Computed values

Within r²SCAN+rVV10, averaged at 300 K, InGa3Se4 [R3m, no. 160] is found to have an avg. mh* of 0.35 m₀.
Within a calculation of effective masses (r²SCAN on HSE06's structure, without spin-orbit coupling), SrHgO2 [R-3m, no. 166] is found to have an avg. mh* of 1.65 m₀, an electron density-of-states effective mass of 0.67 m₀, an effective electron mass mn* in the direction of lowest mass of 0.37 m₀, a maximum directional electron effective mass of 0.96 m₀, an interband spacing to the next-higher band at the electron band edge of 3.83 eV and a DOS effective mass md* for holes of 3.38 m₀.
Within r²SCAN+rVV10, without spin-orbit coupling, averaged at 300 K, KHSe [R3m, no. 160] is found to have an avg. mh* of 1.55 m₀.
Tl2SiS3 [P-1, no. 2] was studied in r²SCAN, averaged at 300 K, where its avg. mh* equals 1.17 m₀.
Within r²SCAN, averaged at 300 K, Sn2TeI2 [R-3m, no. 166] is found to have an avg. mh* of 0.30 m₀.
Mg5GeSb2 [R-3m, no. 166] was studied in r²SCAN+rVV10, averaged at 300 K, where its avg. mh* equals 0.30 m₀.
In2S3 [R3m] was studied in r²SCAN, averaged at 300 K, where its avg. mh* equals 2.09 m₀.
Within a calculation of effective masses (r²SCAN on HSE06's structure, without spin-orbit coupling), beta-Mg3As2 [P-3m1, no. 164] is found to have an avg. mh* of 0.32 m₀, an electron density-of-states effective mass of 0.72 m₀, an effective electron mass mn* in the direction of lowest mass of 0.25 m₀, a maximum directional electron effective mass of 0.34 m₀, an interband spacing to the next-higher band at the electron band edge of 3.73 eV and a DOS effective mass md* for holes of 0.60 m₀.
Within r²SCAN+rVV10, averaged at 300 K, TlFeS2 [I-4m2, no. 119] is found to have an avg. mh* of 1.13 m₀.
Within r²SCAN+rVV10, averaged at 300 K, Ca3PCl3 [Pm-3m, no. 221] is found to have an avg. mh* of 0.61 m₀.
Within r²SCAN, averaged at 300 K, CaAgAsO4 [Cmcm, no. 63] is found to have an avg. mh* of 1.73 m₀.
In7Zr2Se6Cl9 [P-6] was studied in a calculation of effective masses (r²SCAN on HSE06+D3's structure, without spin-orbit coupling), where its avg. mh* equals 7.51 m₀, its electron density-of-states effective mass equals 0.82 m₀, its effective electron mass mn* in the direction of lowest mass equals 1.00 m₀, its maximum directional electron effective mass equals 2.07 m₀, its interband spacing to the next-higher band at the electron band edge equals 0.30 eV and its DOS effective mass md* for holes equals 9.55 m₀.
Within r²SCAN+D4, averaged at 300 K, HgXe3 [P63/mmc, no. 194] is found to have an avg. mh* of 5.68 m₀.
Within r²SCAN, averaged at 300 K, TlInS2-III [P63/mmc, no. 194] is found to have an avg. mh* of 0.42 m₀.
Within r²SCAN+rVV10, averaged at 300 K, KMn2SbSe [I4mm, no. 107] is found to have an avg. mh* of 0.40 m₀.
Ba2PbTeO6 [R-3, no. 148] was studied in a calculation of effective masses (r²SCAN on HSE06's structure, without spin-orbit coupling), where its avg. mh* equals 0.98 m₀, its electron density-of-states effective mass equals 0.97 m₀, its effective electron mass mn* in the direction of lowest mass equals 0.47 m₀, its maximum directional electron effective mass equals 0.47 m₀, its interband spacing to the next-higher band at the electron band edge equals 2.14 eV and its DOS effective mass md* for holes equals 2.73 m₀.
Po2TeO6 [P-3m1] was studied in r²SCAN, averaged at 300 K, where its avg. mh* equals 1.41 m₀.
Within r²SCAN+rVV10, averaged at 300 K, InTeCl [Pnnm, no. 58] is found to have an avg. mh* of 1.03 m₀.
BiSBr [Pmmn] was studied in a calculation of effective masses (r²SCAN on HSE06+D3's structure, without spin-orbit coupling), where its avg. mh* equals 0.81 m₀, its electron density-of-states effective mass equals 1.06 m₀, its effective electron mass mn* in the direction of lowest mass equals 0.08 m₀, its maximum directional electron effective mass equals 1.40 m₀, its interband spacing to the next-higher band at the electron band edge equals 0.00 eV and its DOS effective mass md* for holes equals 1.69 m₀.
BaMnSbF [P4/nmm, no. 129] was studied in r²SCAN, averaged at 300 K, where its avg. mh* equals 0.63 m₀.
Within r²SCAN+U, averaged at 300 K, Tl2NiMnO6 [R3] is found to have an avg. mh* of 1.57 m₀.
NaCdSb [Pnma, no. 62] was studied in a calculation of effective masses (r²SCAN on HSE06+D3's structure, without spin-orbit coupling), where its avg. mh* equals 0.36 m₀, its electron density-of-states effective mass equals 0.28 m₀, its effective electron mass mn* in the direction of lowest mass equals 0.10 m₀, its maximum directional electron effective mass equals 2.28 m₀, its interband spacing to the next-higher band at the electron band edge equals 0.40 eV and its DOS effective mass md* for holes equals 0.57 m₀.
Within a calculation of effective masses (r²SCAN on HSE06's structure, without spin-orbit coupling), NaPbLaSe3 [Cmcm, no. 63] is found to have an avg. mh* of 0.24 m₀, an electron density-of-states effective mass of 1.20 m₀, an effective electron mass mn* in the direction of lowest mass of 0.14 m₀, an interband spacing to the next-higher band at the electron band edge of 0.00 eV, a DOS effective mass md* for holes of 1.22 m₀ and a smallest principal effective mass of holes of 0.16 m₀.
Within r²SCAN, averaged at 300 K, Na2PtH6 [Fm-3m] is found to have an avg. mh* of 1.17 m₀.